First-principles data

## bond scission of adsorbed BHF that gives BF* and H* on molybdenum (111)
harmonic transition-state theory on r2SCAN+rVV10//rev-vdW-DF2 results
remark: the same calculation in rev-vdW-DF2 missed its lab check on barriers
log10 of the forward rate constant in s⁻¹ at 200 °C: 12.0
log10 of the forward rate constant in s⁻¹ at 300 °C: 12.3
log10 of the forward rate constant in s⁻¹ at 400 °C: 12.4
300 °C reverse rate constant per site at unit coverages, log10(k/s⁻¹): 9.0

## the aqueous reaction HCl + Si(OH)2(OSiH3)2 → SiH3(OH) + SiCl(OH)2(OSiH3), undissociated molecules at 1 mol/L in pure water, no explicit solvent
DLPNO-CCSD(T)/CBS//B3LYP-D4 plus ωB97M-V/SMD solvation results
remark: checked against only a few measurements
ΔG of reaction (25 °C): 20.2 kJ mol⁻¹

## reaction in water of the OH⁻ anion with the silicon nitride model compound Si(NH2)(OH)2-N(SiH3)2 to break the Si–N bond, 3 additional explicit H₂O, etchant at 1 mol L⁻¹, associative reaction path
ωB97M-V/C-PCM//B3LYP-D4 results
remark: this method missed its lab check; ωB97M-V's Si-N barriers are far below those from measured etch rates
overall free-energy barrier ΔG‡ (25 °C, largest climb from the reactants or any earlier minimum): 52.0 kJ mol⁻¹
log10 of the Eyring rate constant per bond (s⁻¹) at 25 °C and 1 M etchant: 3.7

## ZrCuGeAs (P4/nmm, no. 129), relaxed using the r2SCAN functional
GGA-PBEsol results
ρ₀λ product along a (constant mean free path approximation): 28.2 ×10⁻¹⁶ Ω m²
ρλ along the c axis at constant λ: 77.0 ×10⁻¹⁶ Ω m²
ρλ (constant λ, from direction-averaged σ): 35.7 ×10⁻¹⁶ Ω m²

## bare Ru(0001), reaction Hf(OtBu)4 → C16H35HfO4* + H* (by C-H scission; Hf(OtBu)4 = tetrakis(tert-butoxo)hafnium) at a full inhibitor layer of (dimethylamino)trimethylsilane (bound by SiMe3(NMe2) → SiC5H14N* + ½ H2; 1.9 per nm²), less one molecule per cell,, 1.57 nm² cell, gas at 10 Pa
transition-state theory on optB88-vdW//r2SCAN+rVV10 results
remark: not checked against measurements; an unconfirmed saddle; the inhibitors move aside, over an unknown barrier; with estimated vibrations
Arrhenius activation energy at 250 °C, relative to the adsorbed state: 0.48 eV
log10(k/s⁻¹) from the adsorbed state at 250 °C: 6.7
log10 of the backward rate constant (s⁻¹) at 250 °C: 7.9
log10 of the reaction probability per impingement at T = 250 °C: -0.8

## bare Si(100), with buckled dimers (p(2×2)), surface Si atom (bonded to 3 Si; level with the surface's top heavy atom; one of 4 alike)
HSE06 ΔSCF on r2SCAN+rVV10 geometries results
Si 2p3/2 ionization potential (IP, relative to vacuum, aligned to one experimental line): 103.81 eV
ΔBE(Si 2p3/2) vs. the substrate peak: -0.48 eV

## amorphous In-Zn oxide (In:Zn = 1:3), O atom (bonded to 2 In and 2 Zn; 3.12 Å from the defect) at an O vacancy holding one H (charge -1; as H on metal; the missing O was bonded to 1 In and 3 Zn; nearest metals Zn at 1.5 Å, Zn at 1.8 Å, In at 2.0 Å, Zn at 2.5 Å and Zn at 3.1 Å)
r²SCAN results
remark: such values missed their lab check; a learned potential made the glass; it may ionize in a larger cell; metals trap two of the electrons, and in HSE06 such forms are almost never as stable as charge +1
NQCC C_Q for ¹⁷O: 1.84 MHz
η (EFG): 0.86

## gas-phase reaction V(OtBu)4 + NH3 → V(NH2)(OtBu)3 + tBuOH
ωB97M(2)//PBE0-D3(BJ) results
remark: not checked against measurements
reaction enthalpy ΔHr at T = 298 K: 65.0 kJ mol⁻¹

## amorphous multicomponent oxide with In, Ga and Zn cations in a mole ratio of 2:1:2, O atom (bonded to 3 In; to 3 In and 1 Zn without the defect; 2.55 Å from the defect) at an O vacancy holding one H (charge -1; as H on metal; the missing O was bonded to 2 In and 2 Zn; nearest metals In at 2.2 Å, In at 2.2 Å, Zn at 2.5 Å, Zn at 2.9 Å and Zn at 3.0 Å)
r²SCAN results
remark: not checked against measurements; a learned potential made the glass; it may ionize in a larger cell; metals trap two of the electrons, and in HSE06 such forms are almost never as stable as charge +1; includes a lasting rearrangement of the glass; without the cell's charged background, about 0.2 eV higher per unit of positive charge; with the core hole its sign may differ
O 1s XPS binding energy shift (initial-state approximation) referenced to the mean of all O sites in the defect-free film: -0.44 eV
initial-state O 1s core-level shift (CLS) from the same atom's binding energy in the pristine structure: -0.53 eV

## LaZnGa (P63/mmc)
r²SCAN results
unit-cell parameter a: 4.488 Å
unit-cell parameter c: 8.075 Å

## amorphous Al2O3 with 7.2 OH per nm², reaction O-[C3H9Si]* + MoO2Cl2 → O-MoOCl2(O[C3H9Si])* at a full inhibitor layer of hexamethyldisilazane (bound by SiMe3(NHSiMe3) + H* → SiC3H9* + SiC3H11N; 2.7 per nm²), 1.11 nm² cell, gas at 10 Pa
transition-state theory on optB88-vdW//r2SCAN+rVV10 results
remark: not checked against measurements; one patch of a glass that a learned potential made; the product can fall back, so it assumes a further step that takes 1 s; the slab has a lower form; with estimated vibrations
log10 of the net rate per site in s⁻¹ at 250 °C, for this reaction in the absence of competing ones: -9.4
log10 of the net rate per site in s⁻¹ at 400 °C, for this reaction in the absence of competing ones: -10.2
log10 of the net rate per site in s⁻¹ at 550 °C, for this reaction in the absence of competing ones: -10.7

## Al(C2H5)3 adsorbed on the Al/Co-terminated CoAl(110) surface
detailed balance with unit sticking on optB88-vdW//rev-vdW-DF2 results
remark: the same calculation in rev-vdW-DF2 missed its lab check on binding energies; some starts fell apart, so it may be short-lived
log10 k_des (s⁻¹) at 200 °C: 1.2
log10 k_des (s⁻¹) at 300 °C: 4.2
log10 k_des (s⁻¹) at 400 °C: 6.2

## beta-Si3N4, N-site Sb, charge -3, spin 1/2, on the N site with 3 Si at a mean 1.74 Å, about C1 symmetry, nucleus: Si with 2 N at 1.78 to 1.79 Å, 1 Sb at 2.39 Å and 1 Si at 2.40 Å, 2.39 Å from the atom with the most spin
HSE results
remark: this charge is never the stable one
∫(ρ↑ − ρ↓) dV over the atom's Voronoi cell: 0.054 electrons
s-projected spin magnetization within the atom's PAW sphere: 0.012 electrons
p contribution to the site's PAW-sphere spin magnetisation: 0.017 electrons
d-projected spin magnetization within the atom's PAW sphere: 0.002 electrons

## amorphous indium-zinc oxide (1:2 In:Zn), Zn atom (bonded to 4 O; 3.60 Å from the defect) (the higher in coupling of 2 such) at an O vacancy holding one H (charge -1; as H on metal; the missing O was bonded to 1 In and 3 Zn; nearest metals In at 1.9 Å, Zn at 1.9 Å, Zn at 2.3 Å, Zn at 2.4 Å and Zn at 3.6 Å)
r²SCAN results
remark: such values missed their lab check; a learned potential made the glass; it may ionize in a larger cell; metals trap two of the electrons, and in HSE06 such forms are almost never as stable as charge +1
nuclear quadrupole coupling constant C_Q of ⁶⁷Zn: 29.3 MHz
η (EFG): 0.45

## gas-phase reaction IrHBr2 → IrBr + HBr
transition-state theory on r2SCAN-D4//PBE0-D3(BJ) results
remark: not checked against measurements; the saddle lies below the separated products; spin-orbit coupling is treated only roughly
log10 of the first-order rate coefficient at the high-pressure limit, in s⁻¹, at 200 °C: -15.0
log10 of the first-order rate coefficient at the high-pressure limit, in s⁻¹, at 300 °C: -9.6
log10 of the first-order rate coefficient at the high-pressure limit, in s⁻¹, at 400 °C: -5.7

## polar orthorhombic ZrO2 whose cation sites are 6.25% Gd and 3.12% Ce, with 1.56% of the O sites vacant to compensate, stress-free, Zr29Gd2CeO63 SQS supercell, one configuration
HSE results
remark: not checked against measurements
a lattice parameter: 5.289 Å
cell parameter b: 5.092 Å
c lattice parameter: 5.128 Å

## the reaction CH3CHO* → CH3CO* + H* on Co/Si-terminated CoSi2(110)
optB88-vdW//rev-vdW-DF2 results
remark: the same calculation in rev-vdW-DF2 missed its lab check
ETS − EIS, with the adsorbed reactant as initial state: 0.87 eV
TS energy vs. gas-phase reactant: -0.97 eV

## amorphous InGaZnO4 (cooled at 270 K/ps), In atom (with a share of the trapped electrons; neighbours O at 2.09, 2.10 and 2.15 Å; nearest metal In at 2.68 Å; 1.49 Å from the defect) at an O vacancy (charge 0; the missing O was bonded to 3 In and 1 Ga; nearest metals In at 1.5 Å, In at 2.1 Å, In at 2.4 Å, Ga at 2.8 Å and In at 3.7 Å)
HSE06 on r2SCAN geometries results
remark: such values missed their lab check, which had only other elements; a learned potential made the glass
quadrupole coupling constant C_Q of ¹¹⁵In: 260 MHz
η (EFG): 0.15

## zirconium silicate model compound Si(OH)3-OZr(OH)3 undergoing Si–O cleavage by OH⁻ in aqueous medium, 3 additional explicit H₂O, etchant at 1 mol L⁻¹, associative reaction path
r2SCAN-D4/SMD//B3LYP-D4 results
remark: this method missed its lab check; the metal has fewer neighbors than in many solids, so may react far more easily than its film; the metal may hold too few waters; forms with a further bridge, which can be much lower, were left out
overall free-energy barrier ΔG‡ (25 °C, largest climb from the reactants or any earlier minimum): 80.0 kJ mol⁻¹
log10 of the Eyring rate constant per bond (s⁻¹) at 25 °C and 1 M etchant: -1.2

## Ru_Si in NiSi(111) (Ni/Si-terminated, site depth 2.5 Å), lattice parameters b < a < c, Ru moves off the lattice site on relaxation
rev-vdW-DF2 results
remark: this method missed its lab check on pure metals; a whole plane shifted sideways, so it may depend on the slab's size
substitution energy of Ru for Si relative to bulk Ru and bulk Si: 1.94 eV
seg. energy (ref. like site at depth 4.9 Å, negative favors this site): -0.53 eV

## amorphous indium-zinc oxide (1:5 In:Zn), O atom (bonded to 3 Zn; 3.93 Å from the defect) at interstitial H (charge -1; as H on metal; nearest metals Zn at 1.7 Å, Zn at 1.7 Å, In at 2.7 Å, In at 3.0 Å and Zn at 3.0 Å)
LAK on r2SCAN geometries results
remark: such values missed their lab check; a learned potential made the glass; usually not the lowest form at this charge
NQCC C_Q for ¹⁷O: 2.87 MHz

## monoclinic HfO2 (P2_1/c, no. 14), Hf-site Cr, charge -1, spin 3/2, about C1 symmetry, nucleus: O with 3 Hf at 2.07 to 2.12 Å, 2.75 Å from the atom with the most spin
PBEsol on HSE06 geometries results
Fermi contact hyperfine coupling a_iso of ¹⁷O: -3.71 MHz
electron–nuclear dipolar coupling constant T for ¹⁷O (A∥ = A_iso + 2T): -1.15 MHz
¹⁷O quadrupolar coupling constant CQ: 1.83 MHz
∫(ρ↑ − ρ↓) dV over the atom's Voronoi cell: 0.020 electrons

## adsorbed HfI2 on the silicon-terminated (210) surface of HfSi (indexed with b < c < a)
rev-vdW-DF2 results
closest Hf(ads)–Si(surf) contact: 2.56 Å
shortest Hf_ads–Hf_surf distance: 3.06 Å
closest I(ads)–Hf(surf) contact: 3.05 Å
maximum Hf–I bond distance in the adsorbate: 2.80 Å

## aqueous-phase oxidation of Si(SiH3)2(OH)-SiH3 (a model cluster for silicon) by HO2⁻ at the Si-Si bond, no further explicit waters, etchant at 1 mol/L, an alternative to the lowest path found, multistep oxidation
PBE0-D3(BJ)/SMD//B3LYP-D4 results
remark: this method missed its lab check; rough, as a constrained structure stands in for a saddle; with so few waters the separated reactants lie too high, so the etchant seems too reactive
overall free-energy barrier ΔG‡ (25 °C, largest climb from the reactants or any earlier minimum): 51.8 kJ mol⁻¹